Computed values

- Cu5Au (Cmmm, #65), (131) slab: r2SCAN work function 4.9 eV
- CaIn2P2 (P63/mmc, #194), (10-10) slab: r2SCAN+rVV10 work function 3.5 eV
- TiFe6Ge6 (P6/mmm, #191), (0001) slab: r2SCAN work function 5.1 eV
- CaHg3 (P63/mmc), (20-21) surface: r2SCAN work function 3.6 eV